* hydroxylated hexagonal La2O3(0001) surface at a coverage of 10.0 OH nm⁻², C atom (in C2H5S; bonded to 3 H and C) of reacted EtSH (split into C2H5S (on La) and H (on O)), surface concentration Γ = 0.83 nm⁻²: PBEsol ΔSCF on r2SCAN+rVV10 geometries (remark: not checked against measurements; one of several forms of this termination; the surface is metastable, as it has a lower form; other products may be lower; a little less sure, as it converged slowly) C 1s core-electron binding energy shift (ΔCEBE) from C bonded to 3 H and C in an isolated EtSH molecule -2.15 eV
* the reaction CH3OH* → CH2OH* + H* on W(110): rev-vdW-DF2 TS C···H distance (bond cleavage) 1.46 angstrom, TS imaginary mode frequency with a frozen slab (absolute value) 1010 cm⁻¹, q_Bader(ads) at the TS -0.34 e, ΔZPE‡ (forward) -0.16 eV
* CsCl-type NiAl(110) / about 10 Å of melt-quenched W2C / CsCl-type NiAl(110) junction, most stable of 3 small samples, stacking sequence given bottom to top, close-packed rows aligned: r2SCAN + Landauer transport (remark: this method missed its lab check on sharp joins of pure metals; a learned potential made the glass; the film is partly ordered) specific resistance (resistance × area) 2.88 fΩ m², mean electron reflection probability 74.8 %, G/A (Landauer) 0.2601 ×10¹⁵ S/m²
* the reaction COH* → CO* + H* on Al-terminated RuAl(100): harmonic transition-state theory on optB88-vdW//rev-vdW-DF2 (remark: the same calculation in rev-vdW-DF2 missed its lab check on barriers) log10 of the forward rate constant in s⁻¹ at 200 °C 4.7, log10 of the forward rate constant in s⁻¹ at 300 °C 6.1, log10 of the forward rate constant in s⁻¹ at 400 °C 7.1, log10 of the reverse rate constant in s⁻¹ at 300 °C, per site at unit coverages -5.1
* LiZnGe (P-6m2), r2SCAN structure: PBEsol G/A (ballistic) across (0001) 0.209 ×10¹⁵ S/m², G/A (ballistic) across (10-10) 0.349 ×10¹⁵ S/m², G/A (ballistic) across (11-20) 0.342 ×10¹⁵ S/m², G/A (ballistic) across (10-11) 0.331 ×10¹⁵ S/m²
* adsorbate-free Co(0001), B atom (in BCl; bonded to Cl, and to 3 Co of the surface) of reacted BCl3 (split into BCl (on Co) and 2 × Cl (on Co)), surface concentration Γ = 1.19 nm⁻²: PBEsol ΔSCF on r2SCAN+rVV10 geometries (remark: not checked against measurements; other products may be lower) ΔBE(B 1s) vs. B bonded to 3 Cl in gas-phase BCl3, after adding the work function Φ of the adsorbate-free surface -5.50 eV
* hydrogen-covered silicon (001) 2×1 surface, reaction H(g) + H* → H2(g) (abstraction by a radical) at a surface Si atom, 2.36 nm² supercell: HSE06-D3(BJ)//r2SCAN+rVV10 (remark: not checked against measurements) ΔE_rxn from the separated reactants to the separated products -1.08 eV, reaction energy to the adsorbed product state, referenced to the separated reactants, before desorption -1.13 eV, energy required to desorb the gaseous product 0.05 eV
* M-phase (P21/c) ZrO2 (001) film with 6 layers of metal ions and vacuum on both sides, 2 HCl adsorbed on each surface per 27 Å² cell: LDA on r2SCAN+rVV10 geometries (remark: not checked against measurements) surface energy per unit area (mean of both faces, relative to the crystal and free HCl at 0 K) -0.4 J m-2, energy with respect to the bulk monoclinic (P21/c) phase and isolated HCl at 0 K -118.2 meV per cation, [E(slab + n HCl) − E(bare slab) − n E(HCl)]/n -1.896 eV
* clean Si(001)-2×1 terminated by a monolayer of Ge, reaction Pb (adatom) + Ge (top layer) → Pb (top layer) + Ge (adatom) (an adatom's exchange into the top layer), 2.36 nm² supercell: transition-state theory on HSE06-D3(BJ)//r2SCAN+rVV10 (remark: not checked against measurements; a spin crossing wasn't calculated; a structure isn't fully relaxed; its electronic state is in doubt) base-10 logarithm of the barrier-crossing rate constant in s⁻¹ at 400 °C 2.0, base-10 logarithm of the barrier-crossing rate constant in s⁻¹ at 600 °C 4.6, base-10 logarithm of the barrier-crossing rate constant in s⁻¹ at 800 °C 6.2, base-10 logarithm of the barrier-crossing rate constant in s⁻¹ at 1000 °C 7.3
* Ti:Hf0.5Zr0.5O2 in the antipolar Pbca phase, 9.38 cation% Ti, relaxed lattice parameters and positions (zero stress), one Zr15Hf14Ti3O64 SQS, no configurational averaging: HSE06 on r2SCAN+rVV10 geometries (remark: not checked against measurements) highest occupied state relative to that of the ferroelectric Pca2_1 phase (anion alignment) -0.10 eV, ΔE_C relative to the polar Pca21 phase (aligned at the anions) -0.17 eV
* polar orthorhombic (Pca21) ZrO2 with Al on 12.5% of the cation sites, Ti on 6.25% of the cation sites and compensating vacancies on 3.12% of the O sites, stress-free, one quasi-random Zr26Al4Ti2O62 cell: HSE06 on r2SCAN+rVV10 geometries (remark: not checked against measurements) calculated bandgap energy (counting any defect levels) 4.5 eV
* B interstitial at the (101) twin boundary in MnP-type NiSi, lowest-energy site, one solute atom per 1.01 nm²: r2SCAN nearest Ni neighbour distance from the B solute 2.02 angstrom, nearest Si neighbour distance from the B solute 2.14 angstrom, Bader charge of the boron solute -0.51 e, B solute Voronoi volume 9.1 Å^3
* aqueous reaction with reactants HF and SiF3(CH2SiH3) and products SiH3(CH3) and SiF4, 1 M undissociated species in pure water, implicit solvent only: LC-ωPBE-D3(BJ)/SMD//B3LYP-D4 (remark: checked against only a few measurements; the continuum hydrates HF too weakly) G(products) − G(reactants) at 25 °C -84.6 kJ mol⁻¹
* reduced-density amorphous InGaZnO4 (ρ = 4.75 g cm⁻³), Zn atom (bonded to 4 O at 1.92 to 2.12 Å), quenched structure 4, no defects: r2SCAN (remark: such values missed their lab check; a learned potential made the glass) nuclear quadrupole coupling constant C_Q of ⁶⁷Zn 32.6 MHz, η (EFG) 0.49
* amorphous Al2O3 between TaN(001) electrodes with 4.8 more O per nm², Ta atom (bonded to 5 N at 2.04 to 2.31 Å; 2.0 Å from the defect's centre; in the electrode's outer plane) at an O vacancy (2.0 Å into the amorphous Al2O3 from the electrode's outer plane) in a stack: r2SCAN ΔSCF (remark: atoms' shifts narrowly missed their lab check; one small model of the interface; the stack has a lower, rebuilt form; a lower structure may be missing) E_B^F(Ta 4f, solid) − E_B^V(Ta 4f, TaF5 gas) -11.75 eV, Ta 4f core-electron binding energy (CEBE) minus its mean inside the electrode without the defect -0.01 eV
* gas-phase reaction Pb(NEt2)4 → Pb(NHEt)(NEt2)3 + C2H4: ωB97M(2)//PBE0-D3(BJ) (remark: not checked against measurements) one-step enthalpic barrier at 298 K 239.1 kJ mol⁻¹
* amorphous indium-zinc oxide (1:3 In:Zn), O atom (bonded to 2 In and 2 Zn; 3.54 Å from the defect) at an O vacancy (charge 0; the missing O was bonded to 2 In and 1 Zn; nearest metals Zn at 1.6 Å, In at 1.9 Å, In at 2.3 Å, Zn at 2.7 Å and Zn at 3.1 Å): r2SCAN (remark: such values missed their lab check; a learned potential made the glass; it may ionize in a larger cell) ¹⁷O quadrupole coupling constant (C_Q) 3.17 MHz, η (EFG) 0.53
* gaseous MoCp2(NH2)2, name: diamidobis(cyclopentadienyl)molybdenum: binary-encounter-Bethe (BEB) theory on Hartree-Fock orbitals with an ωB97M-V threshold (remark: not checked against measurements; Hartree-Fock's electronic state may differ from DFT's) peak electron-impact TICS 33.0 Å², electron ionization (EI) cross-section peak energy 73 eV
* gas-phase reaction Ti(NMe2)(OiPr)3 → Ti(OiPr)3 + NMe2: a collision-limit estimate on r2SCAN-D4//PBE0-D3(BJ) (remark: not checked against measurements) log10 of an upper bound on the high-pressure rate constant in s⁻¹ at 200 °C -11.8, log10 of an upper bound on the high-pressure rate constant in s⁻¹ at 300 °C -6.1, log10 of an upper bound on the high-pressure rate constant in s⁻¹ at 400 °C -2.0
* Mg-Mo codoped zincblende AlN with 12.5% and 4.17% of the cations replaced, respectively, relaxed lattice parameters and positions (zero stress), one Al40Mg6Mo2N48 SQS, no configurational averaging: PBEsol (remark: not checked against measurements) ΔE relative to wurtzite 48.9 meV per formula unit
* alpha-quartz SiO2 (P3221), Ge_{Si}–O_{i}, q = +2, S = 1, approximate C1 symmetry: r2SCAN on HSE06 geometries net spin magnetization summed over all Ge sites 0.00 electrons, net spin magnetization summed over all O sites 1.98 electrons, net spin magnetization summed over all Si sites 0.02 electrons
* clean TiN(100) versus NH2/NH-terminated amorphous Si3N4 (4.3 and 4.3 nm⁻², respectively), initial uptake of (1-ethyl-1,4-cyclohexadiene)(ethylbenzene)ruthenium after the inhibitor ethanol (100 Pa; a layer with a one-molecule gap in each cell wherever it stays), at 10 Pa precursor: transition-state theory on r2SCAN+rVV10 (no better than guessing on published processes) (remark: this method missed its lab check on sticking probabilities; first steps on ideal surfaces, not a film's selectivity; one patch of a glass that a learned potential made; the limits are for a further step that takes 1 s or no time; the slab has a lower form; this approach missed its lab check on selectivity; uptake on Si3N4 is rough; uptake on TiN(100) may be too low) lower limit of log10(uptake rate on TiN(100) / uptake rate on Si3N4) at 150 °C -30.1, upper limit of the base-10 logarithm of the uptake rate on TiN(100) relative to Si3N4 at 150 °C -27.8
* the gas-phase dissociation WO(NMe2)2⁻ → W(NMe2)2 + O⁻: ωB97M-V//ωB97X-D3(BJ) (remark: not checked against measurements; a ground state's spin is unsure) 0 K dissociation energy 6.65 eV
* a-Al2O3 with an OH site density of 7.2 sites/nm², inhibitor layer of (dimethylamino)dimethyl(octyl)silane (bound by SiMe2(nOct)(NMe2) + H* → SiC10H23* + C2H7N), surface cell area 1.11 nm²: rev-vdW-DF2//r2SCAN+rVV10 (remark: r2SCAN+rVV10 missed its lab check on layers' densities and losses; one patch of a glass that a learned potential made; the slab has a lower form) saturation coverage θ_sat (filled until no sites remain or further molecules gain over 0.8 eV less than the first) 2.7 molecules per nm²